First-principles data

With r2SCAN, we obtain for CuAg2AsO4 [P1, triclinic] a lattice constant a of 4.999 Å, a lattice constant b of 5.059 Å and a lattice constant c of 5.292 Å.

Calculations on the (010) face of Al2InSb3 [Imm2, orthorhombic] (6.7 Å slab) with LDA (remark: doubtful: it includes the strain energy of another functional's geometry) yield a surface energy of 0.74 J/m2.

With PBEsol, we obtain for Ru4Nb3Ta [P4/mmm, tetragonal] a density of states within about 0.2 eV of the Fermi level of 0.914 states/eV per atom, a shear modulus (Hill average) of 79.41 GPa, a Young's modulus (Hill average) of 215.4 GPa, an elastic constant C11 of 404.8 GPa, an elastic constant C12 of 156.0 GPa and an elastic constant C13 of 196.8 GPa.

Calculations on the (110) face of AuPdZr4 [P4/mmm, tetragonal] (4.7 Å slab) with r2SCAN+D3(BJ)-ATM (remark: doubtful: it includes the strain energy of another functional's geometry) yield a surface energy of 1.94 J/m2.

With PET-OMAD-S (machine-learned potential), we obtain for a Ba_Sr center in Ga10PdSr2 [I4/mmm, tetragonal] (1 out of 4) a substitution energy of -0.05 eV.

Calculations on a V_S[0] center (site 2 of 4) in MoNb2TaS8 [Pmm2, orthorhombic] (24-atom simulation cell, with respect to the elemental phases) with optB88-vdW (remark: doubtful: it includes the strain energy of another functional's geometry) yield a formation energy of 2.66 eV.

With mBEEF, we obtain for a W_In center in InCuTe2 [I-42d, tetragonal] (with 25% tungsten) a calculated gap between filled and empty levels of 0.000 eV.

With r2SCAN, we obtain for a Lu_Sr center in orthorhombic SnSrO3 [Pnma, orthorhombic] (1 out of 8) a lattice constant a of 5.777 Å, a lattice constant b of 8.088 Å, a lattice constant c of 5.702 Å, a mean distance from the doped site to its 8 nearest neighbours of 2.475 Å and a change in volume per atom of 0.493 %.

Calculations on a Ti_Bi center (site 2 of 2) in Bi4CuTe7 [P-3m1, trigonal] (1 out of 12) with r2SCAN+rVV10+SOC (remark: doubtful: it includes the strain energy of another functional's geometry) yield a substitution energy of -1.52 eV.

Calculations on the (110) face of GaRhVTi [F-43m, cubic] (4.3 Å slab) with r2SCAN+D3(BJ)-ATM yield a density of states within about 0.2 eV of the Fermi level of 0.604 states/eV per atom, a spin polarisation near the Fermi level of 49.03 % and a largest spin moment on one atom of 2.370 μB.

Calculations on the (110) surface of Nb4N5 [I4/m] (9.7 Å film) with r2SCAN yield a mean distance to the nearest neighbour of 2.045 Å, a distance between the film's outermost nuclei of 9.133 Å and a shortest distance between two atoms of 1.978 Å.

With OFR2, we obtain for a Ti_Hf center in Ga5RuHf [P4/mmm, tetragonal] (1 out of 4) (remark: doubtful: it includes the strain energy of another functional's geometry) a substitution energy of 0.33 eV.

Experimentally, InSe (R3m) has a band gap of 1.29 eV (γ). Calculations on γ-InSe [R3m] with GW (G₀W₀@r2SCAN) yield a calculated widest gap near the Fermi level of 1.310 eV and a calculated gap between filled and empty levels of 1.310 eV.

With HSE06, we obtain for the (11-20) face of NaKTeBr6 [P312, trigonal] (14.7 Å slab) an electron affinity of 4.64 eV.

Calculations on MgCd3Pt6Si2 [R3m] with r2SCAN yield an energy of mixing from Mg2Pt3Si and Cd2Pt3Si in the R-3m structure of -3.125 meV/atom.

Calculations on a neutral S-on-Se antisite in Pb4S3Se [Fmm2] (32-atom cell) with rev-vdW-DF2 yield a calculated widest gap near the Fermi level of 0.248 eV and a calculated gap between filled and empty levels of 0.248 eV.